First-principles data

DFT-LDA predicts that Cs4SnGeI11Cl [Cm] (remark: doubtful: it includes the strain energy of another functional's geometry) has an energy of mixing from Cs4SnGeCl12 and Cs4SnGeI12 in the R-3m structure of 7.607 meV/atom.